DFT results

SrAc2H4S2 (space group I4/mmm), at 300 K; DFT-r2SCAN; cubic force at classical thermal amplitudes (% of harmonic): 17; percentage of the inverse lifetime of heat-carrying phonons due to four-phonon collisions: 6; percent of lattice heat conduction due to interband phonon tunneling: 2